Computed values

r²SCAN gives hexagonal In2CdPt3 (P6/mmm) a net magnetic moment of 0.0 μB/atom.
HSE06 gives monoclinic NaO2H (P21) a net magnetic moment of 0.0 μB/atom.
r2SCAN+rVV10 predicts that monoclinic Zn3SiAs2Te2 (C2) has a net magnetic moment of 0.0 μB/atom.
r2SCAN+rVV10 gives KGaBr4 (Ama2) a net magnetic moment of 0.0 μB/atom.
r²SCAN gives monoclinic TiHfSr2O6 (P21/c) a net magnetic moment of 0.0 μB/atom.
r2SCAN+rVV10 gives HfBr2Cl2 (P2/c) a net magnetic moment of 0.0 μB/atom.
r²SCAN predicts that NaDyPb2 (Fm-3m) (remark: 4f moments left out) has a net magnetic moment of 0.0 μB/atom.
r²SCAN gives hexagonal InCuMg (P-62m) a net magnetic moment of 0.0 μB/atom.